Simulation summary

* GeSb₂Se₂Te₂, freestanding sheet: HSE06@PBE (remark: doubtful) E_vac − E_VBM 6.16 eV